Calculated properties

Crystal, Symmetry, Method, Theoretical energy by which the lowest direct gap exceeds the band gap with the DD-RSH-CAM functional [eV]
LuGaO3, P63cm, DD-RSH-CAM with spin-orbit coupling, 0.05
AsCsO₆Te, "P312, #149", DD-RSH-CAM with spin-orbit coupling, 0.30
AsBr₂K₅S₄, "Amm2, #38", DD-RSH-CAM with spin-orbit coupling, 0.00
Ag₂BeGeSe₄, "I-4, #82", DD-RSH-CAM with spin-orbit coupling, 0.01
BaTe3O7, P21/c, DD-RSH-CAM with spin-orbit coupling, 0.04
Sr3Si2As4, C2/c, DD-RSH-CAM with spin-orbit coupling, 0.00
Rb₂Se₅, "P2₁2₁2₁, #19", DD-RSH-CAM with spin-orbit coupling, 0.05
GaO, Imm2, DD-RSH-CAM with spin-orbit coupling, 0.03
O₁₂UY₆, "R-3, #148", DD-RSH-CAM with spin-orbit coupling, 0.04
Cu₃S₂Se₂Ta, "Cmm2, #35", DD-RSH-CAM with spin-orbit coupling, 0.60
γ-Ca₂O₄Si, -, DD-RSH-CAM, 0.13
Cd₄Te₅Zn, "I-4, #82", DD-RSH-CAM with spin-orbit coupling, 0.00
chalcopyrite BCuSe₂, -, DD-RSH-CAM with spin-orbit coupling, 0.00
BeLu₂O₄, "Pnma, #62", DD-RSH-CAM with spin-orbit coupling, 0.00
CdBeS2, I-42d, DD-RSH-CAM with spin-orbit coupling, 0.00
GaAlSb2, P-4m2, DD-RSH-CAM with spin-orbit coupling, 0.17